DFT results

| crystal | space group | theory | result |
|---|---|---|---|
| cubic ScMgRh2 | Fm-3m | DFT-r2SCAN | unscreened Drude plasma energy 5.97 eV; lowest plasmon energy ħω_pl 9.91 eV; quasi-static Q_LSPR (−ε_1/ε_2) at 633 nm 0.33; solar absorptance of an opaque sample 39 %; visible transmittance T_vis at a film thickness of 10 nm 32 %; average interband ε₂ between 800 and 2500 nm 30 |
| monoclinic TiMo5 | C2/m | DFT-r2SCAN | Ti 3d PDOS at E_F (states/eV/Ti atom) 0.63; Mo 4d PDOS at E_F (states/eV/Mo atom) 0.40 |
| rhombohedral BaScF6 | R-3m | DFT-r2SCAN | ε_1 at 633 nm 1.4; imaginary part of the relative permittivity at 633 nm 0.10 |
| tetragonal Li2PbTa2O7 | I4/mmm | DFT-r2SCAN | E_form -2.65 eV/atom |